Computed values

Q: What does r2SCAN+rVV10, from the optical spectrum give for Hg1 S2 Ta1 (space group Pmc2_1) (wavelength: 1200, thickness: 10)?
A: The intraband plasma energy ħω_p is 3.35 eV.

Q: What does r2SCAN, from the optical spectrum give for B2 Si1 Ta1 W4 (space group I4/mcm)?
A: The intraband plasma energy ħω_p is 5.14 eV.

Q: What does r2SCAN+rVV10, from the optical spectrum give for YGaO (space group Cmcm)?
A: The intraband plasma energy ħω_p is 4.57 eV.

Q: What does r2SCAN+rVV10, from the optical spectrum give for KNa2Li2Bi4 (space group I4mm)?
A: The intraband plasma energy ħω_p is 6.69 eV.

Q: What does r2SCAN, from the optical spectrum give for Mo1 Si1 (space group Pm-3m)?
A: The intraband plasma energy ħω_p is 7.97 eV.

Q: What does r2SCAN, from the optical spectrum give for Ge3 Li6 Ni1 Zn2 (space group Imm2)?
A: The intraband plasma energy ħω_p is 4.94 eV.

Task: estimate the r2SCAN, from the optical spectrum result for Ga1 Ir1 Li1 (space group P6_3/mmc).
Answer: intraband plasma energy ħω_p 6.24 eV

Task: estimate the r2SCAN, from the optical spectrum result for Ba1 Sn4 Tl1 (space group P6/mmm).
Answer: intraband plasma energy ħω_p 5.58 eV

Q: What does r2SCAN, from the optical spectrum give for Al1 Li2 Zn3 (space group P6_3/mmc)?
A: The intraband plasma energy ħω_p is 5.66 eV.

Task: estimate the r2SCAN, from the optical spectrum result for As1 Na7 Pd4 (space group P3m1).
Answer: intraband plasma energy ħω_p 2.78 eV

Task: estimate the r2SCAN+rVV10, from the optical spectrum result for Ag3 B1 H4 K2 (space group P3).
Answer: intraband plasma energy ħω_p 4.73 eV

Task: estimate the r2SCAN, from the optical spectrum result for Ag2 Mg3 Sn3 (space group Imm2).
Answer: intraband plasma energy ħω_p 5.75 eV

Q: What does r2SCAN+rVV10, from the optical spectrum give for Ca3 F4 Sb1 (space group P4/mmm)?
A: The intraband plasma energy ħω_p is 4.06 eV.

Task: estimate the PBEsol, from the optical spectrum result for As2 K1 Sn1 Zn4 (space group R-3m) (wavelength: 633, thickness: 10).
Answer: intraband plasma energy ħω_p 3.77 eV

Q: What does r2SCAN, from the optical spectrum give for B2 Ca3 Ni6 Ru1 (space group R-3m)?
A: The intraband plasma energy ħω_p is 2.95 eV.

Q: What does r2SCAN, from the optical spectrum give for C15 LuIr2?
A: The intraband plasma energy ħω_p is 2.85 eV.

Q: What does r2SCAN, from the optical spectrum give for Al3 Cu2 (space group P-3m1)?
A: The intraband plasma energy ħω_p is 6.19 eV.

Task: estimate the PBEsol, from the optical spectrum result for Ba1 In2 Mg2 (space group I4/mmm) (wavelength: 300, thickness: 10).
Answer: intraband plasma energy ħω_p 4.54 eV

Task: estimate the r2SCAN, from the optical spectrum result for Re1 Ru1 Ta3 W5 (space group P4mm).
Answer: intraband plasma energy ħω_p 3.87 eV

Q: What does r2SCAN+rVV10, from the optical spectrum give for Lu1 Se3 (space group Cmcm)?
A: The intraband plasma energy ħω_p is 1.73 eV.

Task: estimate the r2SCAN+rVV10, from the optical spectrum result for Ba3Bi5Sb4 (space group P4/mmm).
Answer: intraband plasma energy ħω_p 6.06 eV

Q: What does r2SCAN+rVV10, from the optical spectrum give for NiAs-type PtSb (space group P63/mmc)?
A: The intraband plasma energy ħω_p is 6.54 eV.

Q: What does r2SCAN, from the optical spectrum give for Ge2 Pd2 Y1 (space group I4/mmm)?
A: The intraband plasma energy ħω_p is 5.49 eV.

Task: estimate the r2SCAN, from the optical spectrum result for ZnAl3 (space group Pm-3m).
Answer: intraband plasma energy ħω_p 11.86 eV